pristine Ru(0001), Cl atom (bonded to Zr, and to Ru of the surface; one of 2 alike) of intact adsorbed ZrCl4, adsorbed at a surface density of 0.99 × 10¹⁴ per cm² by r2SCAN ΔSCF on r2SCAN+rVV10 geometries (remark: not checked against measurements) -> BE(Cl 2p3/2) + Φ(adsorbate-free surface) − BE(Cl 2p3/2, Cl bonded to Zr in ZrCl₄ gas) -2.33 eV, Cl 2p3/2 BE shift, initial-state part (adsorbate-free surface WF added, reference: Cl bonded to Zr in gas-phase ZrCl₄) 0.16 eV, final-state relaxation contribution to the Cl 2p3/2 chemical shift from chlorine bonded to zirconium in the free ZrCl₄ molecule, vacuum-referenced by adding the adsorbate-free surface's work function -2.49 eV
methylated amorphous SiO2 (a model of SiOCH), with 2.8 Si-CH3 and 1.4 OH per nm², reaction O-H* + Hf(MeCp)2Me(OMe) → O-Hf(MeCp)2Me* + MeOH (Hf(MeCp)2Me(OMe) = methoxo(methyl)bis(methylcyclopentadienyl)hafnium), 1.45 nm² cell, gas at 10 Pa by transition-state theory on HSE06-D3(BJ)//r2SCAN+rVV10 (remark: r2SCAN+rVV10 missed its lab check on sticking probabilities; one patch of a glass that a learned potential made; the slab may have a lower form) -> Arrhenius activation energy of the reaction from the adsorbed state at 250 °C 0.52 eV, log10 k_fwd (k_fwd in s⁻¹, adsorbed reactant) at 250 °C 7.1, log10 kr (reverse reaction, kr in s⁻¹) at 250 °C 11.6, decadic logarithm of the reaction probability per incident molecule at 250 °C -2.7
wurtzite GaN (P63mc), Mg on Ga's site next to a vacancy of Ga, charge -1, spin 3/2, about C1 symmetry, nucleus: N with 3 Ga at 1.93 to 1.94 Å, 3.6 Å from the atom with the most spin by DFT-HSE06 -> a_iso(¹⁴N) 12.0 MHz, ¹⁴N dipolar HFCC A_dip (A∥ = A_iso + 2A_dip) 12.5 MHz, ¹⁴N quadrupole coupling constant e²qQ/h 4.06 MHz, quadrupolar asymmetry parameter ηQ 0.04, atomic spin population (Voronoi partitioning) 0.828 electrons, atomic s spin population ρs (PAW sphere) 0.023 electrons
gaseous Bi(vinyl), name: vinylbismuth by ωB97X-D3(BJ) -> zero-point vibrational energy (ZPVE) 1.119 eV, ω_min (harmonic) 232 cm-1, highest harmonic vibrational frequency 3210 cm-1
the reaction CuI* + Zn* → ZnI* + Cu* on Cu(111) by optB88-vdW//rev-vdW-DF2 (remark: the same calculation in rev-vdW-DF2 missed its lab check; no saddle, and the path may rise further; the top lies below the separated reactants or products) -> energy of the highest point on the proposed path relative to the reactants adsorbed separately 0.12 eV
isolated slab with 6 metal-atom layers built from bulk P42/nmc ZrO₂ in the (110) orientation, HCl adsorbed on both surfaces at 1 per 26 Å² each, indexed to lattice parameters 3.6, 3.6 and 5.2 Å by one-shot HSE06 on r2SCAN+rVV10 orbitals and geometries (remark: not checked against measurements; the film left that phase as it relaxed, and what it became depends on the search) -> slab energy in excess of the bulk crystal and free HCl at 0 K, divided by the total area of both surfaces 0.159 J m-2, energy with respect to the bulk monoclinic (P21/c) phase and isolated HCl at 0 K 140.4 meV per cation, mean HCl uptake energy per molecule, relative to the adsorbate-free film (negative if downhill) -2.685 eV
electron-induced ion-pair dissociation of gaseous SeH(SiH₃) into SiH₃⁺ and SeH⁻ by B2GP-PLYP-D3(BJ)//ωB97X-D3(BJ) (remark: not checked against measurements) -> thermochemical onset at 0 K 9.14 eV
gold (Au) (Fm3̄m), isolated 0.95 nm thick (111) slab, 4-atomic-layer-thick film by RPBE on rescaled r2SCAN geometries (remark: not checked against measurements) -> E − E_bulk per atom at 0 K 0.124 eV per atom, excess energy normalized by the nominal surface area at 0 K 0.52 J m-2
reaction AsI⁺(g) → As⁺(g) + I(g) by ωB97M-V//ωB97X-D3(BJ) (remark: not checked against measurements; an atom's spin-orbit lowering may be too small) -> energy change on dissociation at 0 K 3.18 eV
4H-silicon carbide, Mg on the Si site, 2a site, CN = 4 (C), d_avg = 1.88 Å by DD-RSH-CAM -> (+1/0) thermodynamic transition level above the valence band edge 0.46 eV, (+1/0) thermodynamic transition level below the conduction band edge 2.88 eV
amorphous Ga2O3, O atom (bonded to 3 Ga at 1.84 to 2.01 Å), defect-free, quenched sample 4 by LAK on r2SCAN geometries (remark: such values missed their lab check; a learned potential made the glass) -> ¹⁷O C_Q 5.49 MHz
amorphous In-Zn mixed oxide with a molar In-to-Zn ratio of 1:1, O atom (bonded to 3 In and 1 Zn at 2.10 to 2.28 Å) (the higher in coupling of 2 such), pristine, quenched model 1 by HSE06 on r2SCAN geometries (remark: such values missed their lab check; a learned potential made the glass) -> ¹⁷O C_Q -2.43 MHz
AsFCl⁺ formation from gas-phase AsF₂Cl (e⁻ + AsF₂Cl → AsFCl⁺ + F + 2e⁻) by B2GP-PLYP-D3(BJ)//ωB97X-D3(BJ) (remark: not checked against measurements) -> thermochemical onset at 0 K 13.49 eV
bare W(110) surface, reaction [C2H6N]* + Ru(EtCp)2 → EtCp* + [C2H6N]Ru(EtCp) (Ru(EtCp)2 = bis(ethylcyclopentadienyl)ruthenium) at a full inhibitor layer of bis(dimethylamino)dimethylsilane (bound by SiMe2(NMe2)2 → SiC4H12N* + C2H6N*; 1.3 per nm²), cell footprint 1.48 nm² by r2SCAN+rVV10 (remark: not checked against measurements; from a constrained structure, not a true saddle) -> transition-state level, with the zero of energy at the separated reactants 4.13 eV, activation energy Ea referenced to the adsorbed state 4.90 eV
amorphous HfOF2, reaction Hf* + 4 F* + 3 SiBr4(g) → Hf vacancy + HfFBr3(g) + 3 SiFBr3(g) at a top Hf atom (originally bonded to 6 F), 1.39 nm² cell by ωB97M-V//r2SCAN+rVV10 (remark: r2SCAN+rVV10 missed its lab check on which materials etch; one site of one small amorphous model) -> ΔE_overall per atom removed 2.02 eV
zinc-blende SiGe, B interstitial defect, an ordered alloy, charge +1, C3v symmetry, local vibrational mode: the highest of 3 found about its light atoms by PBEsol at r2SCAN's lattice (remark: the structure may be metastable in r2SCAN; further local modes may be missing) -> vibrational wavenumber in the harmonic approximation using a cell with 64 sites and a single k point 656 cm-1
H interstitial in amorphous In-Ga-Zn-O (In:Ga:Zn = 1:1:4), 156-atom supercell, sample 6, EF at the CBM, referenced to ½H₂ by DD-PBE0 (remark: a learned potential made the glass; not checked against measurements) -> ΔEf of the most stable configuration among the sites, q = +1 -0.63 eV, lowest formation energy over sites at charge -1, considering only hydride configurations at -1 0.25 eV, formation energy of the charge -1 defect at its most stable site as an OH group with two electrons trapped alongside 0.09 eV
formation of cyclo[C(CCH)CCHCHCHCH]* and H* from cyclo[C(CCH)CHCHCHCHCH]* on the Mo(110) facet by rev-vdW-DF2 -> d(C–H) at the transition state for the bond being cleaved 1.57 angstrom, absolute value of the transition-state imaginary frequency, frozen slab 1148 cm-1, net Bader charge of the adsorbate at the transition state -2.19 e, ΔZPE‡ (forward) -0.16 eV
beta-silicon nitride, H–Ti defect pair (Hᵢ–Ti_Si), charge 0, spin 1/2, about Cs symmetry, nucleus: Ti with 5 N at 1.91 to 2.54 Å and 1 H at 2.32 Å, part of the defect and with the most spin by r2SCAN on HSE06 geometries (remark: not checked against measurements) -> CQ(⁴⁷Ti) 53.3 MHz
InGaZnO₄ in a low-density amorphous state at 5.53 g/cm³, O atom (bonded to 2 In, 1 Ga and 1 Zn; 2.66 Å from the defect) at interstitial H (charge -1; as H on metal; nearest metals Ga at 1.6 Å, In at 2.5 Å, In at 2.5 Å, Zn at 2.6 Å and Ga at 2.6 Å) by HSE06 on r2SCAN geometries (remark: such values missed their lab check; a learned potential made the glass; usually not the lowest form at this charge) -> ¹⁷O C_Q -1.89 MHz
nickel monoaluminide (NiAl) (Pm3̄m), substitutional Ni on the Al sublattice at an anti-phase boundary on (110), fault vector 1/2[11̄1], slid laterally off the ideal configuration by PBEsol on r2SCAN geometries (remark: not checked against measurements; the reference site may not be converged) -> ΔE_seg (site adjacent to the fault plane, nearest position, negative = segregation favored) -0.191 eV
rock-salt magnesium oxide, H–H defect pair (Hᵢ–Hᵢ), charge +1, spin 1/2, about D2h symmetry, nucleus: O with 6 Mg at 2.07 to 2.16 Å, 3.07 Å from the atom with the most spin, mean of 4 alike by DD-PBE0 on HSE06 geometries (remark: this charge is never the stable one) -> isotropic hyperfine parameter a for ¹⁷O -12.7 MHz, axial component of the ¹⁷O hyperfine tensor, (A∥ − A_iso)/2 -2.41 MHz, ¹⁷O NQCC -0.21 MHz, atomic spin population (Voronoi partitioning) 0.013 electrons
LuAgSi (P6̄2m), structure optimized with r2SCAN by r2SCAN + spin-orbit coupling -> areal ballistic conductance for transport normal to the (0001) plane 0.120 ×10¹⁵ S/m², areal ballistic conductance for transport normal to the (101̄0) plane 0.0757 ×10¹⁵ S/m², areal ballistic conductance for transport normal to the (112̄0) plane 0.0736 ×10¹⁵ S/m², areal ballistic conductance for transport normal to the (101̄1) plane 0.113 ×10¹⁵ S/m²
RhSi (Pnma), free-standing 0.47 nm diameter [010] nanowire, 4 atoms per repeat, as Rh2Si2, 300 K, current along the wire by PBEsol on rescaled r2SCAN geometries (remark: not checked against measurements; very sensitive to the Fermi level) -> Sharvin conductance at a Fermi-level offset of -0.2 eV 1.00 G₀, Sharvin conductance at a Fermi-level offset of -0.1 eV 1.06 G₀, Sharvin conductance at a Fermi-level offset of +0.1 eV 3.50 G₀, Sharvin conductance at a Fermi-level offset of +0.2 eV 4.18 G₀
rutile-structured TiO₂, (101) film strained 25% of the way to the lattice of SnO2, space group P1, the ideal rutile cell's axes by r2SCAN+rVV10 (remark: not checked against measurements; its symmetry isn't settled) -> unit cell parameter a 4.620 angstrom, cell parameter along the b axis 4.625 angstrom, lattice constant c 2.945 angstrom, cell volume divided by the number of formula units 31.45 Å³, largest absolute difference between a cell angle and 90° 1.0 °
hydrogen interstitial close to the amorphous HfO₂/amorphous SiO₂ interface, z = 2.3 Å into a-SiO₂ (z = 0 at interface 2), nearest bonded atoms 1 O at q = +1 and 1 Si at q = -1 by DFT-HSE06 (remark: one site in one model) -> total spin moment in charge state -1 0.00 μB, nearest-neighbor distance of the H atom, to Si, charge state -1 1.455 angstrom, atomic charge of H in the intrinsic atomic orbital basis, charge state -1 -0.18 e
amorphous InGaZnO_x (In/Ga/Zn molar ratio 4/1/1), In atom (bonded to 6 O at 2.08 to 2.41 Å), pristine, quenched model 3 by LAK on r2SCAN geometries (remark: such values missed their lab check, which had only other elements; a learned potential made the glass) -> ¹¹⁵In NMR quadrupolar coupling parameter C_Q -127 MHz
gaseous 4-NCC6H4NH2⁻, doublet, anion of: 4-aminobenzonitrile by ωB97X-D3(BJ) (remark: more diffuse functions might bind the anion more; the ion is at best metastable) -> bond distance d(N–H) 1.016 angstrom, shortest C–N bond length 1.172 angstrom, longest C–N bond length 1.448 angstrom, r_min(C–C bond) 1.377 angstrom, longest C–C bond distance 1.453 angstrom, bond distance d(C–H) 1.096 angstrom
amorphous Al₂O₃ with 7.2 OH groups/nm², In atom (bonded to 3 Cl, and to 3 O of the surface) of intact adsorbed InCl3, adsorbed at a surface density of 0.90 × 10¹⁴ per cm² by r2SCAN+rVV10 (remark: one small patch, and a learned potential made the glass; the surface is metastable, as it has a lower form; a bond of the surface opens) -> min. In-Cl bond distance 2.36 angstrom, longest In–Cl bond length 2.66 angstrom, shortest In–O_surf bond distance 2.19 angstrom, maximum bond length r_max(In–O_surf) 2.39 angstrom, vertical position with respect to the top non-H surface atom prior to adsorption 0.2 angstrom
Ca–Co pair (neutral atoms, isolated), head-on approach along the lowest potential curve found, at the stated c.m. energy by scalar-relativistic LDA (remark: not checked against measurements) -> closest-approach distance at 1 eV 1.458 angstrom, closest-approach distance at 3 eV 1.396 angstrom, closest-approach distance at 10 eV 1.272 angstrom, closest-approach distance at 30 eV 1.107 angstrom, closest-approach distance at 100 eV 0.885 angstrom, closest-approach distance at 300 eV 0.690 angstrom
[Pt(NH₃)₃(H₂O)]2+ cation in aqueous media, square planar, S = 0 by ωB97M-V/SMD//B3LYP-D4 with no outer waters -> E(HOMO) -9.840 eV, energy of the lowest unoccupied molecular orbital (which may be diffuse) 0.628 eV, continuum solvation energy -884.7 kJ mol⁻¹, dipole moment μ about the centre of mass 2.42 D
elementary step MoCl₅* + H* → MoCl₄* + HCl* on β-Mo₂N(001) with mixed Mo/N termination by harmonic transition-state theory on RPBE//rev-vdW-DF2 (remark: only an estimate, as no saddle converged; further bonds break past the saddle) -> log10 of the forward rate constant in site⁻¹ s⁻¹ at 200 °C and unit coverages -6.3, log10 of the forward rate constant in site⁻¹ s⁻¹ at 300 °C and unit coverages -2.6, log10 of the forward rate constant in site⁻¹ s⁻¹ at 400 °C and unit coverages 0.0, log₁₀(k_−1/s⁻¹), reverse step, per site with θ = 1 for each reacting adsorbate, T = 300 °C 5.0